Calculated properties

crystal, symmetry, functional, remark, formation energy [eV per atom], experiment
CsNa2RhCl6, R-3, GGA-PBEsol, -, -1.45, -
Ti2InB6, "R-3m, #166", r2SCAN meta-GGA, -, -0.41, -
phenacite-type germanium(IV) nitride, -, PBEsol+D3(BJ), doubtful: it includes the strain energy of another functional's geometry, -0.30, Ge3N4 (phase not stated): formation enthalpy -65.3 kJ/mol (298 K)
AgBiF4, "P4/mmm, #123", r2SCAN meta-GGA, -, -2.12, -
In3AlPSb3, "R3m, #160", r2SCAN meta-GGA, -, -0.26, -
AgSO4 (silver(II) sulfate), "I-4, #82", r2SCAN meta-GGA, -, -0.98, -
KBeSb, "P63/mmc, #194", r2SCAN meta-GGA, -, -0.36, -
Ti4W, "R-3m, #166", r2SCAN meta-GGA, -, 0.05, -